Calculated properties

Task: estimate the r²SCAN result for Ga₃CoPr₈ [P6₃mc, hexagonal].
Answer: gallium 4p occupation number per atom 2.3 and mean energy of the filled gallium 4p states measured from the Fermi level -1.52 eV

Task: estimate the r²SCAN result for AlIr₂TaY [I4̄m2, tetragonal].
Answer: yttrium 4d occupation number per atom 1.9, mean energy of the filled yttrium 4d states measured from the Fermi level -2.68 eV, tantalum 5d occupation number per atom 3.9, mean energy of the filled tantalum 5d states measured from the Fermi level -3.01 eV, iridium 5d occupation number per atom 8.0 and mean energy of the filled iridium 5d states measured from the Fermi level -3.37 eV